DFT results

According to HSE06 hybrid DFT, a Pd₂ZnIn(110) slab (Fm-3m) (6.7 Å thick film) (remark: doubtful) has a work function of 4.5 eV.

At the DFT (PBEsol) level, a Cd₂ZnS₂Te(11-20) slab (P3m1) (4.1 Å thick film) shows an ionization potential of 5.8 eV.

According to HSE06 hybrid DFT, a MgScCu₂(110) slab (Fm-3m) (6.7 Å thick film) has a calculated band gap of 0.0 eV.

At the HISS level, UNi₃Pt₂ (Imm2) (remark: doubtful: it includes the strain energy of another functional's geometry) shows an energy of mixing from UPt5 and UNi5 in the F-43m structure of -16.44 meV/atom.

According to HSE06+D3(BJ), a neutral Se vacancy (site 4 of 4) in Ga3AlSe4 (P63mc) (48-atom cell, from the pure elements) (remark: doubtful: it includes the strain energy of another functional's geometry) has a formation energy of 3.5 eV.

At the r2SCAN meta-GGA level, a neutral Np monovacancy in NpOSe (P4/nmm) (24 atoms per supercell) (remark: doubtful) shows a density of states within about 0.4 eV of the Fermi level of 0.740 states/eV per atom and a spin polarisation near the Fermi level of 64.06 %.

At the HSE06 hybrid DFT level, a MnAu₅Cu₆(001) slab (Immm) (17.8 Å thick film) shows a work function of 4.6 eV.

According to HSE06 hybrid DFT, a MnPt₃Sb₈(0001) slab (R-3) (3.7 Å thick film) (remark: not the ground state; doubtful: it includes the strain energy of another functional's geometry) has a surface energy of 0.6 J/m².

At the r2SCAN meta-GGA level, substitutional Hg on the Al site in Fe₇Al₄Ge₆ (Im-3m) (1 of 8 replaced) (remark: doubtful) shows a density of states within about 0.4 eV of the Fermi level of 0.425 states/eV per atom, a spin polarisation near the Fermi level of -52.04 %, a net spin moment of the cell of 19.62 μB and a largest spin moment on one atom of 2.074 μB.

According to PET-OMat-S (machine-learned potential), Sr₄Bi₂S (I4/mmm) has a formation energy of -1.2 eV per atom.

At the DFT (PBEsol) level, a Zr₂Si(100) slab (I4/mmm) (5.8 Å thick film) shows a work function of 3.6 eV.

According to DFT (PBEsol), the (100) surface of Ag2GeS3 (Imm2) (3.8 Å film) has an ionization potential of 5.4 eV.

At the HSE06 hybrid DFT level, a La₂Ta₂O₅Se₂(101) slab (I4/mmm) (8.0 Å thick film) (remark: doubtful: it includes the strain energy of another functional's geometry) shows a surface energy of 0.4 J/m².

According to r2SCAN meta-GGA, Ta₂Nb₅V₅ (P2/m) has a mean distance from Ta to its 14 nearest neighbours of 2.942 Å.

According to PET-OMat-S (machine-learned potential), a NiAu₅(100) slab (C2/m) (8.7 Å thick film) has a surface energy of 0.8 J/m².

According to RPA@r²SCAN, Ti₄CO₃ (Pm-3m) has a formation energy of -2.2 eV per atom.